First-principles data

Crystal & Space group & System & Method & Remark & Result \\
\hline
Sc$_{2}$AlHf$_{2}$N$_{3}$ & P6$_{3}$/mmc, #194 & - & r2SCAN & the magnetic order is undecided & largest site-resolved magnetic moment 0.05 μ_B; J$_{s}$ 0.04 T; unsigned degree of spin polarisation at E$_{F}$ 25 % \\
Ti$_{2}$VMo$_{2}$ & R$\bar{3}$m, #166 & - & r2SCAN & the magnetic order is undecided & largest site-resolved magnetic moment 0.31 μ_B; J$_{s}$ 0.09 T; unsigned degree of spin polarisation at E$_{F}$ 0.00 %; FM stabilisation energy against the most favourable competing order -3 meV per magnetic atom \\
SrPd2Sb2 & P4/nmm & - & r2SCAN+rVV10 & - & volume 23 Å3/atom \\
Lu2Ag2Sn & P4/mbm & (210) surface & r2SCAN & - & surface energy per unit area 1.1 J/m² \\